crystal; symmetry; case; method; result
TiCl2 (titanium dichloride); P63/mmc; -; HSE06+D3; calculated band gap 1.52 eV
GeSe2 (germanium diselenide); P42/nmc; -; r2SCAN; calculated Kane energy of the transition across the least direct gap 1.75 eV
Mg6TaO8; Cmme; gap: G0W0, wavelength: 589, thickness: 500; r2SCAN with independent particles and G0W0's gap, at 589 nm; "refractive index at 589 nm, if that lies below the direct gap 1.86; birefringence at 589 nm, if that lies below the direct gap 0.261"
ScTi2Ru3; P4/mmm; -; r2SCAN; net moment 0.00 μB/atom
SrRh2Bi2; P21/m; -; r2SCAN; net moment 0.00 μB/atom
Co3Sn2Ge(10-11); P6/mmm; -; r2SCAN; work function 4.48 eV
CdZnSiAs2S(1 1 0); Cmc21; -; r2SCAN; surface energy 0.46 J/m2
Cd2Ge3TeS5; Cc; -; r2SCAN; energy of formation -0.38 eV/atom
CoPTe; P213; -; r2SCAN; net moment 0.00 μB/atom
Sn2As3P; Pbam; -; phonons at Γ and the response to a field (r2SCAN+rVV10); "static permittivity, as AMSET was given it 15.2; polar phonon's effective energy 26 meV"
Ba4Sr7GaSb9; Iba2; -; r2SCAN+rVV10; "density 5.07 g/cm³; energy above competing phases 40 meV/atom; cohesive energy 3.61 eV/atom"
ZnIn6SiAs2Se9; P3m1; -; r2SCAN+rVV10; calculated band gap 1.17 eV
TiW2O6; P42/mnm; -; r2SCAN+U; volume 11.3 Å³/atom
MgInAlO4; P2/m; wavelength: 213, thickness: 1000, diameter: 30, bias: 2, gap: HSE06, bands: semilocal; a photodiode's simulation (drift-diffusion, with HSE06's gap and AMSET on r2SCAN's bands); "photodiode bandwidth 25.82 GHz; quantum efficiency at 213 nm 100 %; bandwidth-efficiency product 25.82 GHz; saturation current density 2798.5 A/cm²"
Zn6Ga2Sb4Te5; P21; -; r2SCAN+rVV10; "density 5.57 g/cm³; energy above competing phases 44 meV/atom; cohesive energy 2.67 eV/atom"
CoNi2Si6(0001); P-3m1; spin polarization neglected; r2SCAN; work function 4.78 eV